DFT results

Within optB88-vdW//rev-vdW-DF2, SiH3SiH2SiH2* on Si-terminated tetragonal WSi2(112) with F* preadsorbed at 14.5 nm⁻² (in-plane cell area 1.24 nm²) (remark: the same calculation in rev-vdW-DF2 missed its lab check on clean surfaces; the surface itself rearranges; the layer rearranges into a higher form than its reference, and a lower one may exist; the layer has a lower arrangement that the search missed; may include a further rebuilding of the surface) is found to have a ΔE_form (ref. SiH4(g) and H2(g)) of -0.33 eV and a change in E_ads with respect to the pristine surface (positive = less strongly bound) of 0.77 eV.
The reaction Hf(hfac)3* + F* + Hhfac(g) → Hf(hfac)4* + HF(g) at a top Hf atom (originally bonded to 6 F; already out on the surface, 6.3 Å from its lattice site) on fluorinated monoclinic HfO2(-111), with 18.3 F per nm² (in a rebuilt form of the surface, 1.31 nm² cell) was studied in ωB97M-V//r2SCAN+rVV10 (remark: not checked against measurements; crowded by its periodic images; the surface has many rebuilt forms, and lower ones may exist; the surface is metastable, as it has a lower form), where its energy change on ligand uptake equals 0.18 eV.
The 12 O atoms (those within 4 Å of the defect) at an O vacancy (charge +2; the missing O was bonded to 1 In and 3 Zn; nearest metals Zn at 1.9 Å, Zn at 2.3 Å, In at 2.3 Å, Zn at 2.6 Å and Zn at 2.9 Å) in a-In-Zn-O (cation ratio In:Zn = 1:2) was studied in DFT (r2SCAN) (remark: not checked against measurements; a learned potential made the glass; without the cell's charged background, about 0.2 eV higher per unit of positive charge), where its mean initial-state chemical shift in O 1s binding energy with respect to the same sites in the defect-free host equals 0.09 eV.
interstitial O near the interface of amorphous HfO2 on amorphous Al2O3 (3.1 Å into the amorphous HfO2 from interface 1, bonded to 2 Hf + 1 O at charge +2, bonded to 3 Hf at charge -2) was studied in TASK (remark: one site in one model; includes a wider rearrangement of the stack; the defect moves or rebonds away from this site; not converged with the cell's size; the same calculation in HSE06 missed its lab check), where its defect effective U parameter centered on charge state +1 equals 0.11 eV, its defect effective U parameter centered on charge state 0 equals 0.94 eV and its defect effective U parameter centered on charge state -1 equals -0.65 eV.
Si,C-codoped wurtzite AlN with 8.33% of the cation sites occupied by Si and 8.33% of the anion sites by C (fully relaxed, one Al44Si4C4N44 SQS, uniform switching through the layered hexagonal (P6_3/mmc) structure) was studied in DFT-PBEsol (remark: not checked against measurements), where its ferroelectric switching energy barrier equals 236.0 meV per formula unit, its energy difference between the reversed and initial states at fixed dopant positions equals 16.1 meV per formula unit and its switched charge density along c divided by two (P_s) equals 137.2 μC/cm2.
Within ωB97X-D3(BJ), the product complex of the gas-phase ligand exchange InHCl2 + AlH3 → InH2Cl + AlH2Cl (singlet) is found to have a Mayer bond index of the additional Cl–Al bond joining the two reactants of 0.78 and a total Hirshfeld charge of the reactant 1 fragment of 0.01 e.
Within DFT-PBEsol, polar orthorhombic (Pca21) ZrO2 with Sn on 6.25% of the cation sites ((001) film at 0% biaxial strain, one quasi-random Zr30Sn2O64 cell, uniform polarization reversal with the polar and spacer layers swapping roles) (remark: not checked against measurements) is found to have a ferroelectric switching energy barrier of 38.5 meV per formula unit, an energy difference between the reversed and initial states at fixed dopant positions of 0.0 meV per formula unit and a switched charge density along c divided by two (P_s) of 52.2 μC/cm2.
an added Ni atom in a-In2O3 (Fermi level at the middle of the band gap) was studied in DD-PBE0 on r2SCAN geometries (remark: not checked against measurements; a learned potential made the glass), where its minimum-energy charge state q equals 3 e.